Compound  Space group  Method  Electric field gradient Vzz at Cd [×10²¹ V/m²]  EFG asymmetry parameter η at the Cd site
CePtCd  #189  r²SCAN  3.65  0.62